Computed values

* B19 RhMo: a learned potential minimum ΔE<sub>swap</sub> for one atom pair (MLIP energies and geometries, no DFT relaxation) 0.90 eV, MLIP energy of the most stable alternative ordering relative to the crystal (smallest cells, or any cell if clearly below the crystal, relaxed with the MLIP but not DFT) 79 meV atom⁻¹
* CdAg<sub>7</sub> in Fm-3m, cubic: a learned potential minimum ΔE<sub>swap</sub> for one atom pair (MLIP energies and geometries, no DFT relaxation) 0.01 eV, MLIP energy of the most stable alternative ordering relative to the crystal (smallest cells, or any cell if clearly below the crystal, relaxed with the MLIP but not DFT) 0.0 meV atom⁻¹
* Al<sub>3</sub>PtY<sub>3</sub>Ge<sub>2</sub> in P-62m, hexagonal, pair: Al Ge: a learned potential minimum ΔE<sub>swap</sub> for one atom pair (MLIP energies and geometries, no DFT relaxation) 1.29 eV, MLIP energy of the most stable alternative ordering relative to the crystal (smallest cells, or any cell if clearly below the crystal, relaxed with the MLIP but not DFT) 137 meV atom⁻¹
* RuYB<sub>2</sub> in Pnma, orthorhombic, pair: Ru Y: a learned potential minimum ΔE<sub>swap</sub> for one atom pair (MLIP energies and geometries, no DFT relaxation) 3.58 eV, MLIP energy of the most stable alternative ordering relative to the crystal (smallest cells, or any cell if clearly below the crystal, relaxed with the MLIP but not DFT) 206 meV atom⁻¹
* MgCaSr in P4/nmm, tetragonal, pair: Ca Sr: a learned potential minimum ΔE<sub>swap</sub> for one atom pair (MLIP energies and geometries, no DFT relaxation) 0.08 eV, MLIP energy of the most stable alternative ordering relative to the crystal (smallest cells, or any cell if clearly below the crystal, relaxed with the MLIP but not DFT) 3 meV atom⁻¹
* TaMoB2 in Amm2, pair: Mo Ta: a learned potential minimum ΔE<sub>swap</sub> for one atom pair (MLIP energies and geometries, no DFT relaxation) 0.14 eV, MLIP energy of the most stable alternative ordering relative to the crystal (smallest cells, or any cell if clearly below the crystal, relaxed with the MLIP but not DFT) 3 meV atom⁻¹
* SnPd<sub>4</sub>Sb<sub>3</sub> in Imm2, orthorhombic, pair: Sb Sn: a learned potential minimum ΔE<sub>swap</sub> for one atom pair (MLIP energies and geometries, no DFT relaxation) 0.03 eV, MLIP energy of the most stable alternative ordering relative to the crystal (smallest cells, or any cell if clearly below the crystal, relaxed with the MLIP but not DFT) 2 meV atom⁻¹
* stannite-type SnHgCu<sub>2</sub>Te<sub>4</sub>, pair: Cu Hg: a learned potential minimum ΔE<sub>swap</sub> for one atom pair (MLIP energies and geometries, no DFT relaxation) 0.22 eV, MLIP energy of the most stable alternative ordering relative to the crystal (smallest cells, or any cell if clearly below the crystal, relaxed with the MLIP but not DFT) 5 meV atom⁻¹